First-principles data

According to r²SCAN+rVV10, the clean Al(100) surface after uptake of 6.3 N atoms/nm² (1.27 nm² slab cell) (remark: a rebuilt layer, which a real surface needn't reach; this method missed its lab check on level shifts) has a work function Φ of 3.86 eV and a work function change relative to the unmodified surface of -0.56 eV.
According to PBEsol on rescaled r²SCAN geometries, a freestanding [001]-oriented nanowire, 0.49 nm in diameter, of tetragonal Ta$_2$Si in I4/mcm (Ta$_4$Si$_2$ per period, 6 atoms in total) (remark: this method missed its lab check on elements' work functions; counted from a Fermi level inside its gap; run without spin, though it may be magnetic) has a work function of 4.22 eV.
At the PBEsol on rescaled r²SCAN geometries level, a freestanding [110]-oriented nanowire, 1.67 nm in diameter, of cubic Rh in Fm$\bar{3}$m (43 atoms per unit cell) (remark: this method missed its lab check on elements' work functions) shows a work function of 5.05 eV.
At the r²SCAN level, a freestanding [100]-oriented nanowire, 1.02 nm in diameter, of orthorhombic TiSi in Pnma (Ti$_{18}$Si$_{18}$ per period, 36 atoms in total) (remark: this method missed its lab check on elements' work functions; magnetic here, unlike the bulk, perhaps spuriously) shows a work function of 3.98 eV.